r2SCAN with spin-orbit coupling predicts that InGa2As3 [Cc] has an overall weight of one spin axis in the VB-edge spin texture with the r2SCAN meta-GGA of 90 %, a spin splitting at the bottom of the conduction band with the r2SCAN meta-GGA of 0.000 meV, a linear spin-splitting coefficient at the conduction band minimum (r2SCAN) of 0.04 eV Å, a Rashba contribution to the spin texture at the conduction band edge (r2SCAN) of 0.00 % and a valley splitting Δv of the valence band edge at the r²SCAN level of 0.000 meV. r2SCAN, from the optical spectrum gives spinel LiTi2O4 [Fd-3m] a plasma frequency of the Drude term of 2.20 eV. r2SCAN+U predicts that GaV3O9 [C2/c] has a static εr of 9.7. r2SCAN+rVV10 gives Sr2Ca2As2O [I4/mmm] a total magnetic moment per atom of 0.00 Bohr magnetons per atom. r2SCAN gives Pd3S4 [Fd-3m] a shear elastic modulus of 28 GPa and an elastic modulus (E) of 79 GPa. Boltzmann equation in r2SCAN predicts that Y6NiSi2S14 [P3] has a relative coherence contribution to the lattice thermal conductivity at 300 K (BTE, r2SCAN) of 14.28 % and a mode-averaged phonon linewidth normalized by frequency at 300 K with the r2SCAN meta-GGA of 2.0 %. HSE06 gives GeMo2O8 [P2/c] a volume of 11.1 Å³/atom. r2SCAN+D4 predicts that W2O3I4 [C2/m] has a formation energy of -1.16 eV per atom.